| compound | space group | theory | net spin moment [Bohr magnetons per atom] |
|---|---|---|---|
| ZnIr3Mg2 | P63/mmc | DFT (r2SCAN) | 0.00 |